First-principles data

| compound | space group | method | result |
|---|---|---|---|
| ScIrTe3 | No. 29 | r²SCAN | net magnetization 0.00 μ_B/atom |
| (10-2) P4O6Se surface | No. 14 | r²SCAN+rVV10 | E_surf 0.15 J/m² |
| Pt2BiS | No. 129 | r²SCAN | net magnetization 0.00 μ_B/atom |
| ScTiAu4 | P4/mmm | Meep, on r²SCAN | wire-grid PER at 248 nm 33.4 dB; wire grid polarizer transmission (248 nm) 47 % |
| SbBr3 | Pnma | strained cells' levels (r²SCAN, without spin-orbit coupling) | deformation potential E_def of the valence band 0.9 eV |
| r-BN | No. 160 | r²SCAN | maximum thickness-mode coupling k_t² for longitudinal bulk acoustic waves 0.9 %; highest longitudinal piezoelectric charge constant 3.4 pC/N; maximum longitudinal piezoelectric stress coefficient 0.36 C/m²; largest transverse piezoelectric stress coefficient e31,f of a film clamped in plane 0.43 C/m²; maximum longitudinal piezoelectric voltage coefficient 132.3 mV m/N; max. harvester FoM e31,f²/ε 3.5 GPa |
| (110) RhTiSbO6 surface | No. 102 | r²SCAN | E_surf 1.21 J/m² |
| Zr2GeN4 | Fd-3m | r²SCAN | calculated band gap 0.00 eV |